Computed values

SiMe2(NMe2)2 adsorbed on TiN(111), with a full layer of O in the places of the next N, and H on one O in three, coverage 1.08 per nm², reacted: SiC6H19N2 (with H from the surface, unbound); r²SCAN+rVV10 (remark: not checked against measurements; an idealized termination; other products may be lower); reactive adsorption energy from the gas (negative if exothermic) -1.27 eV
Al(NMe2)3 adsorbed on Si(100)-(2×1), with one H on each dimer atom, coverage 0.85 per nm², reacted: AlC6H19N3 (with H from the surface, on Si); ωB97M-V//r²SCAN+rVV10 (remark: not checked against measurements; counts from the monomer, though the vapour can be largely dimers; other products may be lower); reactive adsorption energy from the gas (negative if exothermic) -1.50 eV
trisilylamine adsorbed on bare Rh(111), coverage 1.01 per nm², reacted: split into Si3NH3 (on Rh) and 6 × H (on Rh), 6 Si-H bonds opened; vdW-DF2 (remark: the same calculation in r2SCAN+rVV10 missed its lab check); reactive adsorption energy from the gas (negative if exothermic) -3.42 eV
CF/α-Al2O3(0001) (clean surface), coverage 0.73 per nm², reacted: split into C (on Al and O) and F (on Al), 1 C-F bond opened; RPBE-D3//r²SCAN+rVV10 (remark: not checked against measurements; other products may be lower); reactive adsorption energy from the gas (negative if exothermic) -2.66 eV
GeH4 adsorption complex on clean Ir(111), coverage 0.98 per nm², reacted: split into GeH (on Ir) and 3 × H (on Ir), 3 Ge-H bonds opened; RPBE (remark: the same calculation in r2SCAN+rVV10 missed its lab check); reactive adsorption energy from the gas (negative if exothermic) -2.37 eV
Zr(NEtMe)4 adsorbed on amorphous InGaZnO4 with 6.9 OH per nm², coverage 0.43 per nm², reacted: ZrC12H33N4 (with H from the surface, on Ga and O); r²SCAN+rVV10 (remark: not checked against measurements; one small patch, and a learned potential made the glass; the surface is metastable, as it has a lower form; other products may be lower); reactive adsorption energy from the gas (negative if exothermic) -3.72 eV
TiCl4 adsorbed on fluorinated bixbyite In2O3(111) with 10.1 F per nm², coverage 0.56 per nm², reacted: TiFCl4 (with F from the surface, on In and O); RPBE-D3//r²SCAN+rVV10 (remark: not checked against measurements; one of several forms of this termination; other products may be lower); reactive adsorption energy from the gas (negative if exothermic) -1.23 eV
BCl3 adsorbed on amorphous SiO2 with 4.1 Si-CH3 per nm², coverage 0.69 per nm², reacted: split into BCH3Cl2 (with CH3 from the surface, unbound) and Cl (on Si), 1 B-Cl bond opened; HSE06-D3//r²SCAN+rVV10 (remark: not checked against measurements; one small patch, and a learned potential made the glass; other products may be lower); reactive adsorption energy from the gas (negative if exothermic) -0.80 eV